Simulation summary

crystal & space group & system & theory & remark & ⁶⁷Zn principal hyperfine coupling constant (smallest in magnitude) [MHz] & ⁶⁷Zn HFC tensor eigenvalue of intermediate magnitude [MHz] & ⁶⁷Zn A-tensor principal value (largest by magnitude) [MHz] \\
\hline
wurtzite ZnO & P6$_{3}$mc, no. 186 & Ag atom occupying a Zn lattice site neighboring a Li atom occupying a Zn lattice site, charge -1, spin 1/2, about Cs symmetry, nucleus: Zn with 4 O at 1.94 to 1.99 Å, 3.0 Å from the atom with the most spin, mean of 2 alike & HSE06 hybrid DFT & the isotropic part lacks core polarization & -2.96 & -3.63 & -4.89 \\